First-principles data

When an O atom (bonded to 2 In and 2 Zn; 2.67 Å from the defect) at interstitial H (charge +1; as a hydroxyl; nearest metals Zn at 2.4 Å, Zn at 2.4 Å, In at 2.5 Å, In at 2.6 Å and In at 2.7 Å) in amorphous mixed oxide of indium, gallium and zinc in the atomic proportions 2:1:3 is calculated with LAK on r²SCAN geometries (remark: such values missed their lab check; a learned potential made the glass), the ¹⁷O quadrupole coupling C_Q (eQV_zz/h) is 2.16 MHz.
When ZnSe (F-43m) with Li on 1.56% of the Zn sites (3.4×10²⁰ cm⁻³) (periodic array of neutral dopants, at the undoped r2SCAN lattice, no spin-orbit coupling) is calculated with DFT-r2SCAN (remark: not checked against measurements), the free holes per dopant is 1.